First-principles data

diffusion Monte Carlo on cohesion (with LDA's fixed nodes, against r2SCAN) gives Na₆TeO₆ (P2₁/c, No. 14) a correction by diffusion Monte Carlo to the cohesive energy of -0.08 eV per atom.